{"compound": "β-Si3N4(0001) with 6.0 NH2 and 6.0 NH per nm²", "system": "reaction N-H* + SiMe2(NMe2)2 → N-SiMe2(NMe2)* + HNMe2 (first ligand exchange), 1.50 nm² cell", "method": "rev-vdW-DF2//r²SCAN+rVV10", "remark": "r2SCAN+rVV10 missed its lab check on barriers", "E_a from the adsorbed state [eV]": 1.69, "TS energy vs. separated reactants [eV]": 1.15, "reverse barrier from the adsorbed products [eV]": 1.76, "E_a,overall incl. desorption (largest energy increase from any state to a later one) [eV]": 1.69}
{"compound": "methylated amorphous SiO2 (a model of SiOCH), with 2.8 Si-CH3 and 1.4 OH per nm²", "system": "reaction O-H* + SiH(NMe2)3 → O-Si(NMe2)3* + H2 (SiH(NMe2)3 = tris(dimethylamino)silane), 1.45 nm² cell", "method": "HSE06-D3(BJ)//r²SCAN+rVV10", "remark": "r2SCAN+rVV10 missed its lab check on barriers; one patch of a glass that a learned potential made; the slab may have a lower form", "activation barrier relative to the adsorbed state [eV]": 1.87, "apparent activation energy relative to the separated reactants [eV]": 0.95}
{"compound": "amorphous HfO2 with 6.7 OH/nm²", "system": "reaction iPrOH → OiPr* + H* (by O-H scission; iPrOH = isopropanol), A = 1.19 nm² per cell", "method": "r²SCAN+rVV10", "remark": "this method missed its lab check on barriers; one patch of a glass that a learned potential made", "activation barrier relative to the adsorbed state [eV]": 0.56, "apparent activation energy relative to the separated reactants [eV]": -0.69}
{"compound": "Si(100)-(2×1), with one H on each dimer atom", "system": "reaction Si-H* + TiBr4 → Si-TiBr3* + HBr, 1.18 nm² cell", "method": "r²SCAN+rVV10", "remark": "this method missed its lab check on barriers", "activation barrier relative to the adsorbed state [eV]": 1.62, "apparent activation energy relative to the separated reactants [eV]": 1.23}